{"formula": "K2Li2ThS4", "sg": "C2/m", "case": "(010) surface, 8.2 Å film", "xc": "HSE06 hybrid DFT", "calculated VBM–CBM gap [eV]": 2.45}
{"formula": "SnPtO4", "sg": "#12", "case": "two-dimensional (2D) nanosheet, 2 layers thick", "xc": "rVV10", "calculated VBM–CBM gap [eV]": 1.94}